DFT results

crystal, case, theory, remark, ΔE‡ for 10 Å migration from the lowest-energy site [eV]
copper interstitial in amorphous Zn2SiO4, "q = +2, cell-to-cell mean", r²SCAN, not checked against measurements; a learned potential made the glass; a lower path may be missing, 2.22
extra K atom in amorphous SiOₓ with x = 1.5, "q = +1, cell-to-cell mean", r²SCAN, not checked against measurements; the glass is a bond-switching model, 1.36
an extra Sn atom in organosilicate glass (SiCOH) with CH2 as a quarter of its bridges, "charge 0, mean over cells", DD-PBE0 on r2SCAN geometries, not checked against measurements; the glass is a bond-switching model, 2.48
"interstitial Zn impurity in hydrogenated silicon nitride dielectric (amorphous SiN:H, [H] = 20 at.%)", "q = 0, cell-to-cell mean", PBEsol on r2SCAN geometries, not checked against measurements; the glass is a bond-switching model; a lower path may be missing; the guest binds to a flaw of the glass in some cells, 2.06